DFT results

- Si0.5Ge0.5(100)-(2×1), with one H on each dimer atom, In atom (in Cl3In; bonded to 3 Cl, and to Ge of the surface) of reacted InCl3 (inserted into a surface Ge-Si bond), coverage 0.82 per nm²: r²SCAN+rVV10 (remark: one random arrangement of the alloy; other products may be lower) shortest In–Cl bond 2.34 Å, largest bonded In–Cl distance 2.74 Å, indium–germanium bond distance to the surface 2.58 Å, height z (z = 0 at the top heavy atom of the adsorbate-free surface) 2.4 Å